First-principles data

Hf₃Pt₄Ge₄ (Immm) | PET-OMat-S (machine-learned potential) | bulk modulus: 167 GPa
VTi2SiC4 (P3m1) | PET-OMat-S (machine-learned potential) | bulk modulus: 175 GPa
Co₆PdRu (Pmm2) | PET-OMat-S (machine-learned potential) | bulk modulus: 185 GPa
MgCd3STe3 (R3m) | PBEsol | bulk modulus: 43 GPa
cubic perovskite TlNiF3 (Pm-3m) | HSE06 (remark: not the ground state) | bulk modulus: 81 GPa
ScNi3Ga2 (P63/mmc) | HSE06 | bulk modulus: 143 GPa
MgTi3Fe8 (R3m) | EAM (force field) | bulk modulus: 174 GPa
BaMgCu (P4/nmm), using the BaMgAu cell parameters | r2SCAN | bulk modulus: 13 GPa
Sn₄TeS₇ (P3m1) | MACE-MPA-0+D3(BJ) (machine-learned potential) | bulk modulus: 36 GPa
Sb₂SSeTe (C2/m) | r²SCAN+D3(BJ) | bulk modulus: 32 GPa
BaPtBiO₆ (P-31m) | SevenNet-l3i5 (machine-learned potential) | bulk modulus: 78 GPa
LiBiO₃ (R3c) | PBEsol | bulk modulus: 97 GPa